{"formula": "Sn on Si's site near the interface of pseudomorphic Si0.75Ge0.25 on Si(001)", "case": "2.1 Å from the interface 1 plane, in Si0.75Ge0.25, coordinated to 4 Si", "xc": "TASK", "remark": "one site in one model; shallow levels aren't counted", "thermodynamically stable charge state for all Fermi levels in the Si0.75Ge0.25 gap [e]": 0.00}